DFT (LDA) predicts that a neutral vacancy on the Sb sublattice (VSb) (next to 1 B) in BIn₄Sb₅ [Cm] (30-site supercell) has a D(E) averaged from about 0.4 eV below to about 0.4 eV above E_F of 0.207 states/eV per atom.
vdW-DF3-opt2 gives GeHfNi (1 1 0) [F4̄3m] (10.2-Å-thick slab) (remark: doubtful: it includes the strain energy of another functional's geometry) a specific surface energy of 2.42 J/m2.
DFT (r2SCAN) gives Ga incorporated on the Pt sublattice (GaPt) (site 2 of 5) in NbPt₁₂Zn₃ [P4/mmm] (substituted fraction x = 1/24) an a of 3.946 angstrom, a unit-cell parameter c of 15.37 angstrom, an average nearest-neighbor distance at the 12-coordinate dopant site of 2.724 angstrom and a relative change in volume per atom of -0.219 %.
TM gives Pb incorporated on the Si sublattice (PbSi) in Ir₃Si [I4/mcm] (substituted fraction x = 1/8) (remark: doubtful: it includes the strain energy of another functional's geometry) a substitution energy E_sub of 4.34 eV.
MACE-MPA-0 (machine-learned potential) predicts that the (0001) surface of TaCo2Ni [R-3m] (12.3 Å film) has a specific surface energy of 2.71 J/m2.
DFT (r2SCAN) predicts that Ag₄Se₄Si (0 1 0) [Cm] (4.4-Å-thick slab) has a nearest-neighbor distance averaged over all atoms of 2.418 angstrom, a separation of the film's two opposite outermost atomic planes of 3.792 angstrom and a shortest interatomic distance d_min of 2.260 angstrom.
DFT (r2SCAN) predicts that the (0001) surface of InSnBr3 [R-3] (14.2 Å film) (remark: doubtful: it includes the strain energy of another functional's geometry) has a specific surface energy of 0.03 J/m2.
WC predicts that L21 Cu₂GaSc (1 1 0) (4.3-Å-thick slab) has a workfunction of 3.26 eV.